Computed values

CrRu2MoN4 (P-3m1) | SevenNet-0 (machine-learned potential) | formation energy from the elements 0.16 eV/atom
K2SnI6 (Fm-3m) | r2SCAN meta-GGA | formation energy from the elements -1.11 eV/atom
LaCoIrAsP (C222) | GGA-PBEsol | formation energy from the elements -0.87 eV/atom
MgV2S4 (Fd-3m) | r2SCAN meta-GGA | formation energy from the elements -1.30 eV/atom